Simulation summary

ωB97M-V//ωB97X-D3(BJ) predicts that the reaction MoSCl₃(g) → MoCl₃(g) + S(g) (remark: not checked against measurements; unsure, as CCSD(T) disagrees) has a bond strength (BDE, 0 K) of 3.76 eV.
ωB97M-V//ωB97X-D3(BJ) gives the gas-phase dissociation AlH2(nBu) → AlH2 + nBu (remark: not checked against measurements) a bond strength (BDE, 0 K) of 3.42 eV.
B2GP-PLYP-D3(BJ)//ωB97X-D3(BJ) gives PH₂(NCO)(g) dissociating to PH₂(g) and NCO(g) (remark: not checked against measurements) a bond strength (BDE, 0 K) of 3.63 eV.
PBE0-D3(BJ)//ωB97X-D3(BJ) predicts that the reaction CI(g) → C(g) + I(g) (remark: not checked against measurements) has a bond strength (BDE, 0 K) of 2.87 eV.
CCSD(T)//ωB97X-D3(BJ) predicts that the gas-phase dissociation (CH2SiH2)3 → C3H11Si3 (SMILES [CH]1[SiH2]C[SiH2]C[SiH2]1) + H (parent molecule: 1,3,5-trisilacyclohexane) (remark: not checked against measurements) has a bond strength (BDE, 0 K) of 4.20 eV.
r2SCAN-D4//ωB97X-D3(BJ) gives the gas-phase dissociation ZrH(NHMe)3 → ZrH(NHMe)2 + NHMe (remark: not checked against measurements) a bond strength (BDE, 0 K) of 3.87 eV.
ωB97M-V//ωB97X-D3(BJ) gives the reaction WOCl₄(AsH₃)(g) → WCl₄(AsH₃)(g) + O(g) (remark: not checked against measurements) a bond strength (BDE, 0 K) of 5.52 eV.
ωB97M-V//ωB97X-D3(BJ) predicts that the gas-phase dissociation Si(iPr)4 → Si(iPr)3 + iPr (remark: not checked against measurements) has a bond strength (BDE, 0 K) of 3.58 eV.
PBE0-D3(BJ)//ωB97X-D3(BJ) gives the gas-phase dissociation ZnS → Zn + S (remark: not checked against measurements) a bond strength (BDE, 0 K) of 1.41 eV.
ωB97M-V//ωB97X-D3(BJ) gives the gas-phase dissociation LaCl3(PH3) → LaCl3 + PH3 (remark: not checked against measurements) a bond strength (BDE, 0 K) of 0.63 eV.
CCSD(T)//ωB97X-D3(BJ) predicts that the gas-phase dissociation InMe2(CF3) → InMe(CF3) + CH3 (remark: not checked against measurements) has a bond strength (BDE, 0 K) of 2.73 eV.
B2GP-PLYP-D3(BJ)//ωB97X-D3(BJ) predicts that the reaction Rh(O)H₂(g) → Rh(O)H(g) + H(g) (remark: not checked against measurements) has a bond strength (BDE, 0 K) of 2.13 eV.
CCSD(T)//ωB97X-D3(BJ) gives the gas-phase dissociation InEt2Cl → InEtCl + C2H5 (remark: not checked against measurements) a bond strength (BDE, 0 K) of 2.43 eV.
PBE0-D3(BJ)//ωB97X-D3(BJ) gives the reaction CHI₂(g) → CHI(g) + I(g) (remark: not checked against measurements; a ground state's spin is unsure) a bond strength (BDE, 0 K) of 2.75 eV.
B2GP-PLYP-D3(BJ)//ωB97X-D3(BJ) gives the gas-phase dissociation BMe(OMe)2 → B(OMe)2 + CH3 (remark: not checked against measurements) a bond strength (BDE, 0 K) of 4.40 eV.
r2SCAN-D4//ωB97X-D3(BJ) gives the gas-phase dissociation Ga(vinyl)2 → Ga(vinyl) + C2H3 (remark: not checked against measurements) a bond strength (BDE, 0 K) of 1.75 eV.